DFT-r2SCAN gives Er2Ni2Pb (Cmmm) a colour CIELAB (L*) of 76, a colour CIELAB (a*) of 4, a colour CIELAB (b*) of -1 and a colour CIELAB (C*) of 4.
DFT-r2SCAN predicts that MnPt4Al3 (R-3m) has a colour CIELAB (L*) of 78, a colour CIELAB (a*) of 7, a colour CIELAB (b*) of 13 and a colour CIELAB (C*) of 15.
DFT-r2SCAN predicts that Ba2Mg6Al (C2/m) has a colour CIELAB (L*) of 84, a colour CIELAB (a*) of 1, a colour CIELAB (b*) of 1 and a colour CIELAB (C*) of 1.
DFT-r2SCAN gives YScGaAl (F-43m) a colour CIELAB (L*) of 81, a colour CIELAB (a*) of -1, a colour CIELAB (b*) of 1 and a colour CIELAB (C*) of 1.
DFT-r2SCAN gives ScFe5 (F-43m) a colour CIELAB (L*) of 81, a colour CIELAB (a*) of 6, a colour CIELAB (b*) of 4 and a colour CIELAB (C*) of 7.
DFT-r2SCAN gives SrNiCuAl5 (Imm2) a colour CIELAB (L*) of 81, a colour CIELAB (a*) of -3, a colour CIELAB (b*) of -1 and a colour CIELAB (C*) of 3.
DFT-r2SCAN predicts that NbPd3 (P63/mmc) has a colour CIELAB (L*) of 83, a colour CIELAB (a*) of 1, a colour CIELAB (b*) of 0.00 and a colour CIELAB (C*) of 1.
DFT-r2SCAN predicts that Ca2MgGa3Al4 (P-4m2) has a colour CIELAB (L*) of 81, a colour CIELAB (a*) of 1, a colour CIELAB (b*) of -2 and a colour CIELAB (C*) of 2.
DFT-r2SCAN predicts that YMg5Rh6 (Cmmm) has a colour CIELAB (L*) of 80, a colour CIELAB (a*) of 0.00, a colour CIELAB (b*) of 5 and a colour CIELAB (C*) of 5.
r²SCAN+rVV10 predicts that Na3Cl (P4/mmm) has a colour CIELAB (L*) of 89, a colour CIELAB (a*) of -4, a colour CIELAB (b*) of 1 and a colour CIELAB (C*) of 4.
DFT-r2SCAN gives MoNi2Si2 (P4/mbm) a colour CIELAB (L*) of 75, a colour CIELAB (a*) of -3, a colour CIELAB (b*) of -6 and a colour CIELAB (C*) of 6.
DFT-r2SCAN gives Ti4Nb3Bi (P4/mmm) a colour CIELAB (L*) of 78, a colour CIELAB (a*) of 1, a colour CIELAB (b*) of 3 and a colour CIELAB (C*) of 3.
DFT-r2SCAN gives Y3AgIn2 (P-3m1) a colour CIELAB (L*) of 78, a colour CIELAB (a*) of 0.00, a colour CIELAB (b*) of 0.00 and a colour CIELAB (C*) of 1.
DFT-r2SCAN predicts that ZnIn2Ga9 (P4/mmm) has a colour CIELAB (L*) of 94, a colour CIELAB (a*) of 0.00, a colour CIELAB (b*) of -1 and a colour CIELAB (C*) of 1.
DFT-r2SCAN predicts that NdRu4B4 (I4_1/acd) has a colour CIELAB (L*) of 80, a colour CIELAB (a*) of 0.00, a colour CIELAB (b*) of 3 and a colour CIELAB (C*) of 3.
DFT-r2SCAN predicts that Ca2ZnGe2 (C2/m) has a colour CIELAB (L*) of 76, a colour CIELAB (a*) of 2, a colour CIELAB (b*) of -4 and a colour CIELAB (C*) of 4.
DFT-r2SCAN predicts that TiPd9Al2 (P4/mmm) has a colour CIELAB (L*) of 85, a colour CIELAB (a*) of -2, a colour CIELAB (b*) of 5 and a colour CIELAB (C*) of 6.
DFT-r2SCAN predicts that CaRhSn3 (I4mm) has a colour CIELAB (L*) of 79, a colour CIELAB (a*) of -2, a colour CIELAB (b*) of 0.00 and a colour CIELAB (C*) of 2.
DFT-r2SCAN gives Zn17Ga2 (R-3m) a colour CIELAB (L*) of 93, a colour CIELAB (a*) of -1, a colour CIELAB (b*) of -1 and a colour CIELAB (C*) of 1.
DFT-r2SCAN predicts that Pt8Zn2Ge (C2/m) has a colour CIELAB (L*) of 82, a colour CIELAB (a*) of 0.00, a colour CIELAB (b*) of 3 and a colour CIELAB (C*) of 4.
DFT-r2SCAN predicts that NdOs4As12 (Im-3) has a colour CIELAB (L*) of 72, a colour CIELAB (a*) of 2, a colour CIELAB (b*) of -3 and a colour CIELAB (C*) of 3.
DFT-r2SCAN gives TiTaMo (Cm) a colour CIELAB (L*) of 78, a colour CIELAB (a*) of 2, a colour CIELAB (b*) of 1 and a colour CIELAB (C*) of 3.
DFT-r2SCAN gives Rh3Al4 (R-3m) a colour CIELAB (L*) of 79, a colour CIELAB (a*) of -1, a colour CIELAB (b*) of 3 and a colour CIELAB (C*) of 4.
DFT-r2SCAN gives SrCaMgIn (F-43m) a colour CIELAB (L*) of 84, a colour CIELAB (a*) of -3, a colour CIELAB (b*) of -2 and a colour CIELAB (C*) of 4.
DFT-r2SCAN gives ZrTiCSe (P63mc) a colour CIELAB (L*) of 69, a colour CIELAB (a*) of 1, a colour CIELAB (b*) of 9 and a colour CIELAB (C*) of 9.
DFT-r2SCAN predicts that Mg5RhPd4 (P4/mmm) has a colour CIELAB (L*) of 83, a colour CIELAB (a*) of 0.00, a colour CIELAB (b*) of 6 and a colour CIELAB (C*) of 6.
DFT-r2SCAN gives NiAuSe2 (R-3m) a colour CIELAB (L*) of 69, a colour CIELAB (a*) of -5, a colour CIELAB (b*) of 8 and a colour CIELAB (C*) of 9.
DFT-r2SCAN predicts that Co3Ru (I4/mmm) has a colour CIELAB (L*) of 83, a colour CIELAB (a*) of -1, a colour CIELAB (b*) of 4 and a colour CIELAB (C*) of 4.
DFT-r2SCAN gives PrRh2B2C (I4/mmm) a colour CIELAB (L*) of 75, a colour CIELAB (a*) of 0.00, a colour CIELAB (b*) of -3 and a colour CIELAB (C*) of 3.
DFT-r2SCAN predicts that VRu3Si (Cmcm) has a colour CIELAB (L*) of 82, a colour CIELAB (a*) of -1, a colour CIELAB (b*) of -1 and a colour CIELAB (C*) of 1.
DFT-r2SCAN predicts that Hf2CuB2 (Cmmm) has a colour CIELAB (L*) of 69, a colour CIELAB (a*) of 2, a colour CIELAB (b*) of 3 and a colour CIELAB (C*) of 3.
DFT-r2SCAN gives LaZn3Ge (Cmcm) a colour CIELAB (L*) of 78, a colour CIELAB (a*) of 0.00, a colour CIELAB (b*) of -1 and a colour CIELAB (C*) of 1.